DFT results

Crystal & Space group & Functional & Result \\
\hline
Br12PtY7 & R-3, no. 148 & r2SCAN+rVV10 & electron density of states mass 2.3 m_e; effective density of conduction states at 300 K 8.7e+19 per cm³; distance to the next conduction band of its spin 0.08 eV; distance to the conduction bottom of the other spin 0.03 eV; hole mass 1.8 m_e; hole density of states mass 1.1 m_e \\
C10H15N9Zn & P-1, no. 2 & r2SCAN+rVV10 & electron density of states mass 9.9 m_e; effective density of conduction states at 300 K 7.8e+20 per cm³; distance to the next conduction band 0.05 eV; hole mass 16 m_e; hole density of states mass 12 m_e; effective density of valence states at 300 K 9.9e+20 per cm³ \\
bismuth sulfide & C2/m, no. 12 & r2SCAN+rVV10 & electron density of states mass 0.27 m_e; effective density of conduction states at 300 K 3.5e+18 per cm³; distance to the next conduction band 0.67 eV; hole mass 0.86 m_e; hole density of states mass 1.5 m_e; effective density of valence states at 300 K 4.5e+19 per cm³ \\
burpalite (CaF2Na2O7Si2Zr) & - & r2SCAN & electron density of states mass 3.6 m_e; effective density of conduction states at 300 K 1.7e+20 per cm³; distance to the next conduction band 0.00 eV; hole mass 13 m_e; hole density of states mass 15 m_e; effective density of valence states at 300 K 1.5e+21 per cm³ \\
BaBeLa2O5 & P2_1/c, no. 14 & r2SCAN & electron density of states mass 3.1 m_e; effective density of conduction states at 300 K 1.4e+20 per cm³; distance to the next conduction band 0.00 eV; hole mass 2.5 m_e; hole density of states mass 2.6 m_e; effective density of valence states at 300 K 1e+20 per cm³ \\
O9YZr4 & P1, no. 1 & r2SCAN & electron density of states mass 2.3 m_e; effective density of conduction states at 300 K 9e+19 per cm³; distance to the next conduction band of its spin 0.21 eV; distance to the conduction bottom of the other spin 0.06 eV; hole mass 4.4 m_e; hole density of states mass 3.3 m_e \\
CuFeS2 & I-42d & r2SCAN & electron density of states mass 1.8 m_e; effective density of conduction states at 300 K 6.3e+19 per cm³; distance to the next conduction band of its spin 0.13 eV; hole mass 1.1 m_e; hole density of states mass 1.9 m_e; effective density of valence states at 300 K 6.5e+19 per cm³ \\
AgBr5Cs2Pd & P4/mmm, no. 123 & r2SCAN+rVV10 & electron density of states mass 0.34 m_e; effective density of conduction states at 300 K 5e+18 per cm³; distance to the next conduction band 4.37 eV; hole mass 0.40 m_e; hole density of states mass 0.77 m_e; effective density of valence states at 300 K 1.7e+19 per cm³ \\